Calculated properties

1T-HfSe2 (P-3m1), +4.5% uniaxial strain along [1-100] | DFT-LDA | E(ε) − E(0): 17.05 meV/atom | uniaxial stress σ (positive in tension): 5.216 GPa
delafossite InAgO₂ (R3̄m, #166), -3% equibiaxial strain in (112̄0) | GAM | E(ε) − E(0): 20.75 meV/atom | avg. in-plane stress (+ = tension): -6.990 GPa
orthorhombic inverse perovskite Ca₃SiO (Pnma, #62), +0.5% equibiaxial strain in (010) | GGA-PBEsol | E(ε) − E(0): 0.344 meV/atom | avg. in-plane stress (+ = tension): 0.689 GPa
Ga₂Cu₂ZrHf (P6̄m2, #187), +1% strain along the [0001] axis, no transverse cell relaxation | MACE-MPA-0 (machine-learned potential) | E(ε) − E(0): 0.667 meV/atom | uniaxial stress σ (positive in tension): 1.297 GPa
In4AlAs5 (Cm), -1.5% biaxial strain in the (100) plane | MACE-MPA-0 (machine-learned potential) | E(ε) − E(0): 3.763 meV/atom | avg. in-plane stress (+ = tension): -1.431 GPa
Ni₂Sc₂Ge₃ (Cmcm, #63), -1.5% equibiaxial strain in (001) | PET-OMat-S (machine-learned potential) | E(ε) − E(0): 4.713 meV/atom | avg. in-plane stress (+ = tension): -3.212 GPa
AuY₄AsSe₂ (P2/m, #10), -0.8% axial strain in the [010] direction | SevenNet-l3i5 (machine-learned potential) | E(ε) − E(0): 0.227 meV/atom | uniaxial stress σ (positive in tension): -0.361 GPa
Pt3SSe3Te2 (Cm), +1% biaxial strain in the (001) plane | PET-OMat-S (machine-learned potential) | E(ε) − E(0): 1.891 meV/atom | avg. in-plane stress (+ = tension): 1.321 GPa
Ga₃NAs₂ (I4̄m2, #119), -0.8% equibiaxial strain in (001) | PET-OMat-S+D3(BJ) (machine-learned potential) | E(ε) − E(0): 1.063 meV/atom | avg. in-plane stress (+ = tension): -1.131 GPa
SiO₂ (P6₂22, #180), +2.4% strain along the [0001] axis, no transverse cell relaxation | Vashishta (force field) | E(ε) − E(0): 1.833 meV/atom | uniaxial stress σ (positive in tension): 1.709 GPa
hanawaltite (Hg₇O₃Cl₂), -2% equibiaxial strain in (001) | GGA-PBEsol | E(ε) − E(0): 3.276 meV/atom | avg. in-plane stress (+ = tension): -1.130 GPa
cubic pyrochlore Ta₂Ca₂O₇, -1% axial strain in the [110] direction | PET-OMAD-S (machine-learned potential) | E(ε) − E(0): 1.018 meV/atom | uniaxial stress σ (positive in tension): -2.536 GPa
VGe₂ (P6₂22, #180), ε_biax = +2% in the (0001) plane, all other strains zero | MACE-MPA-0 (machine-learned potential) | E(ε) − E(0): 11.69 meV/atom | avg. in-plane stress (+ = tension): 6.030 GPa
Ga₅InP₂As₄ (Pm, #6), ε_biax = +2.4% in the (001) plane, all other strains zero | GGA-PBEsol | E(ε) − E(0): 13.43 meV/atom | avg. in-plane stress (+ = tension): 3.733 GPa
AlSe, sheet, in-plane ε_xx = ε_yy = +1% | r²SCAN | E(ε) − E(0): 1.846 meV/atom | avg. in-plane σ_2D (tension > 0): 0.983 N/m
Zn2Hg2SSe3 (P3m1), +1.6% biaxial strain in the (0001) plane | PET-MAD-S 1.6 (machine-learned potential) | E(ε) − E(0): 3.781 meV/atom | avg. in-plane stress (+ = tension): 1.479 GPa